DFT results

1. Rb₂TeCl₂Br₄ in No. 87: PET-OMat-S (machine-learned potential) E_form -1.3 eV/atom
2. Ba2Mg3CdSb4 in C222: DFT (PBEsol) E_form -0.7 eV/atom
3. CuCd2GaO4 in I-42m: r2SCAN meta-GGA E_form -1.3 eV/atom
4. Rb₂AgNbO₄ in No. 82: r2SCAN+D3(BJ)-ATM E_form -2.0 eV/atom
5. Ta₃W₅ in No. 65: DFT (PBEsol) E_form -0.1 eV/atom
6. ordered SnS₀.₅Se₀.₅ in No. 166: SCAN+rVV10 E_form -0.4 eV/atom
7. ScHfNO₂ in No. 24: WC (remark: doubtful: it includes the strain energy of another functional's geometry) E_form -3.0 eV/atom
8. Cd₂Ge in No. 225: RPA@r2SCAN E_form 0.1 eV/atom
9. MgPt₂Al in No. 139: PET-OMat-S (machine-learned potential) E_form -0.9 eV/atom
10. PdCuAsSe in No. 129: OFR2 E_form -0.1 eV/atom
11. Ag₂HgSnS₂Te₂ in No. 42: r2SCAN meta-GGA E_form -0.2 eV/atom
12. GaAl3As3Sb in Pmm2: DFT (PBEsol) E_form -0.3 eV/atom
13. PbSnSSe in No. 10: LAK E_form -0.5 eV/atom
14. BaMgSe₂O₆ in No. 148: HSE06 hybrid DFT E_form -1.8 eV/atom
15. CdTaN₂ in No. 123: r2SCAN meta-GGA E_form -0.1 eV/atom
16. Ti4RhAu in P4/mmm: MACE-MPA-0 (machine-learned potential) E_form -0.5 eV/atom
17. Ni2MgSb in Fm-3m: DFT (PBEsol) E_form -0.3 eV/atom
18. Zr5Te in C2/m: BLYP (remark: doubtful: it includes the strain energy of another functional's geometry) E_form -0.2 eV/atom
19. KLu2FeO6 in R-3: SOGGA (remark: doubtful: it includes the strain energy of another functional's geometry) E_form -2.3 eV/atom
20. AgCuIn2Se2Te2 in C2: MACE-MPA-0 (machine-learned potential) E_form -0.4 eV/atom
21. Hf₂Pd₃PtAu₂ in No. 21: r2SCAN meta-GGA E_form -0.8 eV/atom
22. PbS₂ in No. 140: DFT-LDA E_form -0.4 eV/atom
23. Ba2Mg2SeS3 in Pmm2: DFT-LDA E_form -1.8 eV/atom
24. V₃AgCu in No. 107: MS-B86bl E_form 0.1 eV/atom
25. FeRhCoSi in No. 216: r2SCAN+rVV10 (remark: doubtful: it includes the strain energy of another functional's geometry) E_form -0.4 eV/atom
26. Mg5HgSe4Te2 in P3m1: r2SCAN meta-GGA E_form -1.1 eV/atom
27. ScInN2 in P2/m: r2SCAN+rVV10 (remark: doubtful: it includes the strain energy of another functional's geometry) E_form -1.1 eV/atom
28. Nb₂WMoC₄ in No. 156: PET-OMat-S (machine-learned potential) E_form -0.2 eV/atom
29. AuBiF₄ in No. 141: SevenNet-l3i5 (machine-learned potential) E_form -1.7 eV/atom
30. Lu₂Te₃ in No. 11: rev-vdW-DF2 (remark: doubtful: it includes the strain energy of another functional's geometry) E_form -1.3 eV/atom
31. CoAuSn₄ in No. 123: mBEEF E_form -0.1 eV/atom
32. SrMg₆Ga₂ in No. 123: BLYP E_form -0.2 eV/atom